r2SCAN+rVV10 gives one H2O molecule in amorphous organosilicate dielectric (SiCOH) averaging 0.67 methyl groups per silicon atom (simulated as Si27C18O45H54) (at one cell's bottleneck, centred 2.19 Å from the nearest atom of the undisturbed glass, closest contact H to H 2.23 Å, at the transition state) (remark: the glass is a bond-switching model; a lower path may be missing; the top is approximate, as no saddle converged) a sum of the net Bader charges of the molecule's atoms of 0.00 e, a longest intramolecular bond length of 0.967 Å, a maximum host-atom displacement of 0.30 Å and a strain energy stored in the glass of 0.04 eV. r2SCAN+rVV10 gives one triplet O2 molecule in a-SiCN:H with 39 at.% H (modeled as Si36N22C28H54) (at one cell's lowest site, centred 2.79 Å from the nearest atom of the undisturbed glass, closest contact O to H 2.67 Å, at rest) (remark: the glass is a bond-switching model; the search can miss sites where the gas takes an electron or reacts) a sum of the net Bader charges of the molecule's atoms of -0.03 e, a spin population on the molecule normalised to that of the free molecule of 0.99, a molecular bond length of 1.226 Å, a maximum host-atom displacement of 0.14 Å and a strain energy stored in the glass of 0.00 eV. r2SCAN+rVV10 gives one H2O molecule in amorphous HfAl2O5 (at one cell's bottleneck, centred 1.72 Å from the nearest atom of the undisturbed glass, closest contact H to O 1.45 Å, at the transition state) (remark: a learned potential made the glass; bonds of the glass change; for the intact gas, which may also react with the glass; the gas reacts beyond the saddle) a sum of the net Bader charges of the molecule's atoms of -0.08 e, a longest intramolecular bond length of 1.035 Å, a maximum host-atom displacement of 0.74 Å and a strain energy stored in the glass of 1.72 eV. r2SCAN+rVV10 predicts that one NH3 molecule in bond-switching model of amorphous SiO2 at normal density (at one cell's lowest site, centred 2.28 Å from the nearest atom of the undisturbed glass, closest contact N to Si 2.03 Å, at rest) (remark: the glass is a bond-switching model) has a sum of the net Bader charges of the molecule's atoms of 0.07 e, a longest intramolecular bond length of 1.023 Å, a maximum host-atom displacement of 0.38 Å and a strain energy stored in the glass of 1.01 eV. r2SCAN+rVV10 gives one HF molecule in vitreous Si4O5N2 (at one cell's bottleneck, centred 1.86 Å from the nearest atom of the undisturbed glass, closest contact H to O 1.43 Å, at the transition state) (remark: a learned potential made the glass; for the intact gas, which may also react with the glass; the gas reacts beyond the saddle) a sum of the net Bader charges of the molecule's atoms of -0.07 e, a molecular bond length of 0.973 Å, a maximum host-atom displacement of 0.60 Å and a strain energy stored in the glass of 0.47 eV. r2SCAN+rVV10 gives one CH4 molecule in amorphous SiBCN with 8 at.% H (Si28B24N54C8H10 model) (at one cell's bottleneck, in a ring of 7 Si, 2 B and 9 N atoms, centred 1.58 Å from the nearest atom of the undisturbed glass, closest contact H to H 1.57 Å, at the transition state) (remark: the glass is a bond-switching model; for the intact gas, which may also react with the glass) a sum of the net Bader charges of the molecule's atoms of -0.01 e, a longest intramolecular bond length of 1.093 Å, a maximum host-atom displacement of 0.60 Å and a strain energy stored in the glass of 0.28 eV. r2SCAN+rVV10 gives one CH4 molecule in H12Si108 model of a-Si:H with 10% H (at one cell's bottleneck, in a ring of 9 Si atoms, centred 1.64 Å from the nearest atom of the undisturbed glass, closest contact H to H 1.96 Å, at the transition state) (remark: a learned potential made the glass; bonds of the glass change; a lower path may be missing) a sum of the net Bader charges of the molecule's atoms of -0.11 e, a longest intramolecular bond length of 1.087 Å, a maximum host-atom displacement of 1.82 Å and a strain energy stored in the glass of 4.15 eV. r2SCAN+rVV10 predicts that one CH4 molecule in borophosphosilicate glass (BPSG) with 3 B and 2 P atoms per 14 Si atoms (Si28B6P4O75 cell) (at one cell's bottleneck, in a ring of 5 Si, 1 B, 1 P and 7 O atoms, centred 1.93 Å from the nearest atom of the undisturbed glass, closest contact H to O 2.10 Å, at the transition state) (remark: the glass is a bond-switching model) has a sum of the net Bader charges of the molecule's atoms of 0.00 e, a longest intramolecular bond length of 1.087 Å, a maximum host-atom displacement of 0.79 Å and a strain energy stored in the glass of 0.65 eV. r2SCAN+rVV10 gives one H2 molecule in amorphous hydrogenated silicon carbide (a-SiC:H) containing 42 at.% hydrogen (Si40C44H60 model) (at one cell's lowest site, centred 2.15 Å from the nearest atom of the undisturbed glass, closest contact H to H 2.08 Å, at rest) (remark: the glass is a bond-switching model) a sum of the net Bader charges of the molecule's atoms of -0.01 e, a molecular bond length of 0.747 Å, a maximum host-atom displacement of 0.09 Å and a strain energy stored in the glass of 0.01 eV. r2SCAN+rVV10 predicts that one NO molecule in PSG with a 1:8 P:Si atomic ratio (modeled as Si32P4O74) (at one cell's lowest site, centred 2.73 Å from the nearest atom of the undisturbed glass, closest contact N to O 2.63 Å, at rest) (remark: the glass is a bond-switching model; the search can miss sites where the gas takes an electron or reacts) has a sum of the net Bader charges of the molecule's atoms of -0.02 e, a spin population on the molecule normalised to that of the free molecule of 0.97, a molecular bond length of 1.165 Å, a maximum host-atom displacement of 0.10 Å and a strain energy stored in the glass of 0.02 eV. r2SCAN+rVV10 gives one H2O molecule in vitreous Ga2O3 (at one cell's lowest site, centred 1.92 Å from the nearest atom of the undisturbed glass, closest contact H to O 1.38 Å, at rest) (remark: a learned potential made the glass; for the intact gas, which may also react with the glass) a sum of the net Bader charges of the molecule's atoms of -0.02 e, a longest intramolecular bond length of 1.064 Å, a maximum host-atom displacement of 0.74 Å and a strain energy stored in the glass of 1.08 eV. r2SCAN+rVV10 gives one Cl2 molecule in fluorosilicate glass (SiOF) with 7 atomic percent fluorine (model composition Si36F8O68) (at one cell's lowest site, centred 3.03 Å from the nearest atom of the undisturbed glass, closest contact Cl to O 2.97 Å, at rest) (remark: the glass is a bond-switching model) a sum of the net Bader charges of the molecule's atoms of 0.02 e, a molecular bond length of 1.983 Å, a maximum host-atom displacement of 0.25 Å and a strain energy stored in the glass of 0.06 eV. r2SCAN+rVV10 predicts that one NH3 molecule in a-SiCN:H with 21 at.% H (modeled as Si46N32C26H28) (at one cell's lowest site, centred 2.33 Å from the nearest atom of the undisturbed glass, closest contact N to H 2.18 Å, at rest) (remark: the glass is a bond-switching model; for the intact gas, which may also react with the glass) has a sum of the net Bader charges of the molecule's atoms of 0.02 e, a longest intramolecular bond length of 1.023 Å, a maximum host-atom displacement of 1.33 Å and a strain energy stored in the glass of 0.01 eV. r2SCAN+rVV10 gives one H2 molecule in vitreous Si3N4 (at one cell's bottleneck, in a ring of 5 Si and 5 N atoms, centred 1.87 Å from the nearest atom of the undisturbed glass, closest contact H to N 1.94 Å, at the transition state) (remark: a learned potential made the glass; for the intact gas, which may also react with the glass) a sum of the net Bader charges of the molecule's atoms of -0.06 e, a molecular bond length of 0.740 Å, a maximum host-atom displacement of 0.27 Å and a strain energy stored in the glass of 0.45 eV. r2SCAN+rVV10 predicts that one Cl2 molecule in hybrid organosilica glass (SiCOH) with CH2 substituted for one in four bridging oxygens (simulation cell Si32C16O48H32) (at one cell's lowest site, centred 3.25 Å from the nearest atom of the undisturbed glass, closest contact Cl to O 2.90 Å, at rest) (remark: the glass is a bond-switching model; for the intact gas, which may also react with the glass) has a sum of the net Bader charges of the molecule's atoms of -0.03 e, a molecular bond length of 2.002 Å, a maximum host-atom displacement of 0.08 Å and a strain energy stored in the glass of 0.01 eV. r2SCAN+rVV10 gives one H2 molecule in vitreous HfSiO4 (at one cell's bottleneck, in a ring of 3 Hf, 4 Si and 7 O atoms, centred 1.95 Å from the nearest atom of the undisturbed glass, closest contact H to O 2.09 Å, at the transition state) (remark: a learned potential made the glass) a sum of the net Bader charges of the molecule's atoms of -0.01 e, a molecular bond length of 0.737 Å, a maximum host-atom displacement of 0.37 Å and a strain energy stored in the glass of 0.27 eV. r2SCAN+rVV10 predicts that one H2 molecule in sp²-bonded a-BN (at one cell's bottleneck, in a ring of 9 B and 9 N atoms, centred 2.15 Å from the nearest atom of the undisturbed glass, closest contact H to N 1.96 Å, at the transition state) (remark: the glass is a bond-switching model; for the intact gas, which may also react with the glass) has a sum of the net Bader charges of the molecule's atoms of -0.03 e, a molecular bond length of 0.742 Å, a maximum host-atom displacement of 0.18 Å and a strain energy stored in the glass of 0.13 eV. r2SCAN+rVV10 predicts that one H2 molecule in amorphous GeS2 (at one cell's bottleneck, centred 2.27 Å from the nearest atom of the undisturbed glass, closest contact H to S 2.56 Å, at the transition state) (remark: a learned potential made the glass; the top is approximate, as no saddle converged) has a sum of the net Bader charges of the molecule's atoms of -0.02 e, a molecular bond length of 0.745 Å, a maximum host-atom displacement of 0.63 Å and a strain energy stored in the glass of 0.18 eV. r2SCAN+rVV10 predicts that one H2O molecule in amorphous SiOCN with 11 at.% H (Si40O40N18C10H14 model) (at one cell's bottleneck, centred 3.09 Å from the nearest atom of the undisturbed glass, closest contact H to O 2.18 Å, at the transition state) (remark: the glass is a bond-switching model; for the intact gas, which may also react with the glass; the top is approximate, as no saddle converged) has a sum of the net Bader charges of the molecule's atoms of -0.02 e, a longest intramolecular bond length of 0.970 Å, a maximum host-atom displacement of 0.06 Å and a strain energy stored in the glass of 0.02 eV. r2SCAN+rVV10 gives one CH4 molecule in amorphous SiO2 with one OH group to six Si (modelled as Si36O75H6) (at one cell's bottleneck, centred 0.54 Å from the nearest atom of the undisturbed glass, closest contact H to O 2.27 Å, at the transition state) (remark: the glass is a bond-switching model) a sum of the net Bader charges of the molecule's atoms of 0.01 e, a longest intramolecular bond length of 1.090 Å, a maximum host-atom displacement of 3.21 Å and a strain energy stored in the glass of 0.84 eV. r2SCAN+rVV10 predicts that one H2 molecule in vitreous Al3O3N (at one cell's lowest site, centred 2.27 Å from the nearest atom of the undisturbed glass, closest contact H to O 2.07 Å, at rest) (remark: a learned potential made the glass; for the intact gas, which may also react with the glass) has a sum of the net Bader charges of the molecule's atoms of -0.03 e, a molecular bond length of 0.748 Å, a maximum host-atom displacement of 0.13 Å and a strain energy stored in the glass of 0.09 eV. r2SCAN+rVV10 predicts that one NH3 molecule in C96H54 model of a-C:H at 36 at% H (at one cell's lowest site, centred 2.57 Å from the nearest atom of the undisturbed glass, closest contact H to H 2.25 Å, at rest) (remark: the glass is a bond-switching model; for the intact gas, which may also react with the glass) has a sum of the net Bader charges of the molecule's atoms of 0.00 e, a longest intramolecular bond length of 1.023 Å, a maximum host-atom displacement of 0.04 Å and a strain energy stored in the glass of 0.01 eV. r2SCAN+rVV10 gives one H2 molecule in vitreous InGaZnO4 (at one cell's bottleneck, in a ring of 1 Ga, 1 In, 2 Zn and 4 O atoms, centred 2 Å from the nearest atom of the undisturbed glass, closest contact H to Zn 1.97 Å, at the transition state) (remark: a learned potential made the glass; bonds of the glass change; for the intact gas, which may also react with the glass) a sum of the net Bader charges of the molecule's atoms of -0.02 e, a molecular bond length of 0.753 Å, a maximum host-atom displacement of 1.37 Å and a strain energy stored in the glass of 0.76 eV. r2SCAN+rVV10 predicts that one NH3 molecule in organosilicate glass (SiCOH) with one methyl group to three Si (modelled as Si30C10O55H30) (at one cell's lowest site, centred 2.22 Å from the nearest atom of the undisturbed glass, closest contact N to Si 2.01 Å, at rest) (remark: the glass is a bond-switching model) has a sum of the net Bader charges of the molecule's atoms of 0.05 e, a longest intramolecular bond length of 1.023 Å, a maximum host-atom displacement of 0.46 Å and a strain energy stored in the glass of 1.22 eV. r2SCAN+rVV10 predicts that one H2 molecule in vitreous Al2SiO5 (at one cell's bottleneck, in a ring of 4 Al, 4 Si and 8 O atoms, centred 1.62 Å from the nearest atom of the undisturbed glass, closest contact H to O 1.94 Å, at the transition state) (remark: a learned potential made the glass) has a sum of the net Bader charges of the molecule's atoms of -0.02 e, a molecular bond length of 0.734 Å, a maximum host-atom displacement of 0.64 Å and a strain energy stored in the glass of 0.53 eV. r2SCAN+rVV10 gives one H2O molecule in SiOₓ (amorphous, x = 1.5, cell formula Si44O66) (at one cell's lowest site, centred 2.78 Å from the nearest atom of the undisturbed glass, closest contact H to O 2.02 Å, at rest) (remark: the glass is a bond-switching model) a sum of the net Bader charges of the molecule's atoms of 0.00 e, a longest intramolecular bond length of 0.970 Å, a maximum host-atom displacement of 0.11 Å and a strain energy stored in the glass of 0.06 eV. r2SCAN+rVV10 gives one H2 molecule in vitreous AlN (at one cell's lowest site, centred 1.98 Å from the nearest atom of the undisturbed glass, closest contact H to Al 1.95 Å, at rest) (remark: a learned potential made the glass; for the intact gas, which may also react with the glass) a sum of the net Bader charges of the molecule's atoms of -0.11 e, a molecular bond length of 0.761 Å, a maximum host-atom displacement of 0.09 Å and a strain energy stored in the glass of 0.06 eV. r2SCAN+rVV10 gives one CO molecule in amorphous silicon nitride with 20 at.% incorporated H (SiN:H, simulated as Si44N62H26) (at one cell's lowest site, centred 2.99 Å from the nearest atom of the undisturbed glass, closest contact C to H 2.55 Å, at rest) (remark: the glass is a bond-switching model; for the intact gas, which may also react with the glass) a sum of the net Bader charges of the molecule's atoms of -0.01 e, a molecular bond length of 1.136 Å, a maximum host-atom displacement of 0.05 Å and a strain energy stored in the glass of 0.00 eV. r2SCAN+rVV10 predicts that one CO molecule in carbon-doped oxide (SiCOH) with one CH3 per Si (amorphous Si22C22O33H66 model) (at one cell's bottleneck, centred 1.5 Å from the nearest atom of the undisturbed glass, closest contact O to H 2.38 Å, at the transition state) (remark: the glass is a bond-switching model) has a sum of the net Bader charges of the molecule's atoms of -0.02 e, a molecular bond length of 1.138 Å, a maximum host-atom displacement of 2.09 Å and a strain energy stored in the glass of 0.44 eV. r2SCAN+rVV10 gives one N2 molecule in amorphous Ta2O5 (at one cell's lowest site, centred 3.24 Å from the nearest atom of the undisturbed glass, closest contact N to O 2.96 Å, at rest) (remark: a learned potential made the glass) a sum of the net Bader charges of the molecule's atoms of -0.01 e, a molecular bond length of 1.113 Å, a maximum host-atom displacement of 0.05 Å and a strain energy stored in the glass of 0.01 eV.